Computed values

ScRuPtZn [#47]
functional: r2SCAN
occupation n_3d per Sc atom: 1.9
E_F-referenced center of mass of the occupied Sc 3d partial DOS: -2.67 eV
occupation n_4d per Ru atom: 7.7
E_F-referenced center of mass of the occupied Ru 4d partial DOS: -1.68 eV
occupation n_5d per Pt atom: 9.1
E_F-referenced center of mass of the occupied Pt 5d partial DOS: -3.50 eV